First-principles data

## orthorhombic ordered WSe0.5Te1.5 [Pmc2_1], two-dimensional (2D) nanosheet, 1L
r2SCAN+rVV10 results
cleavage energy: 0.36 J m-2

## orthorhombic MnRh6Cd3In2 [Cmmm]
PET-OMat-S (machine-learned potential) results
cell volume per atom: 16.4 Å3/atom

## triclinic InSbSTe2 [P1], neutral antimony-on-sulfur antisite defect (6-fold site), 30-atom host supercell, chemical potentials taken from the elemental phases
LDA results
remark: doubtful: it includes the strain energy of another functional's geometry
E_f: 1.23 eV

## monoclinic Mg5La2Y [C2/m], zirconium-for-yttrium substitution, 1 in every 4 substituted
r2SCAN results
substitution energy E_sub: 0.74 eV

## tetragonal MnFe5Co2Ni2 [P4mm], iridium-for-cobalt substitution (next to 4 Co and 8 Fe), 25% Ir doping
PBEsol results
remark: doubtful
electronic DOS in a window of about ±0.4 eV centered on the Fermi energy: 1.216 states/eV per atom
spin polarization ratio near the Fermi energy: 9.19 %
net magnetic moment of the simulation cell (spin only): 20.54 Bohr magnetons
maximum local spin moment: 2.379 Bohr magnetons

## hexagonal Mn4GaC2As [P-6m2], (11-20)-oriented surface, 4.4-Å-thick slab
LDA results
remark: doubtful: it includes the strain energy of another functional's geometry
E_surf: 2.41 J m-2

## monoclinic Cu6As2PS7 [Cc], middle dopant–dopant configuration
HSE06 results
remark: doubtful: it includes the strain energy of another functional's geometry
E(pair) − E(isolated defects): -0.105 eV

## tetragonal Y8S7 [I4/mmm], neutral missing yttrium atom (site 3 of 3), in the sulfur-rich limit, using a cell of 30 atoms
HSE06 results
remark: doubtful: it includes the strain energy of another functional's geometry
E_f: -2.52 eV

## WSnS4, two-dimensional (2D) nanosheet
r2SCAN results
remark: doubtful
electron work function: 6.11 eV

## tetragonal Pd9Sn2Bi [P4/mmm], zinc-for-tin substitution, 1 in every 4 substituted
r2SCAN results
lattice parameter a: 4.018 Å
lattice constant c: 12.01 Å
mean distance between the dopant and its 12 nearest neighbours: 2.794 Å
volumetric strain based on volume per atom: -1.553 %

## tetragonal PtCoCu2 [I-4m2]
PBEsol results
magnetization M: 0.52 μB per atom

## NaAuI4O12 [P1], W substituting for I (site 2 of 4), 1 in 8
r2SCAN results
net magnetic moment of the simulation cell (spin only): 1 Bohr magnetons
maximum local spin moment: 0.504 Bohr magnetons

## tetragonal Zr5Te4 [I4/m], rhenium-for-zirconium substitution (12-fold site), 1 in every 15 substituted
r2SCAN results
electronic DOS in a window of about ±0.4 eV centered on the Fermi energy: 0.576 states/eV per atom

## orthorhombic Mg2CdS2Se [Cmc2_1], (100)-oriented surface, 12.3-Å-thick slab
r2SCAN results
electron affinity: 3.31 eV

## Sc2BiO2 [I4/mmm]
r2SCAN+D3(BJ)-ATM results
cell volume per atom: 16.9 Å3/atom

## tetragonal Ca4YSe5 [I4/mmm], (100)-oriented surface, 8.2-Å-thick slab
PBEsol results
electron work function: 2.70 eV